DFT results

Compound; Space group; Theory; Remark; Hole mass (harmonic mean over directions) [m_e]
MgGa2Se4; P-42m; PBEsol; doubtful; 0.804
SrNiSO6; P312; r2SCAN+rVV10; -; 2.456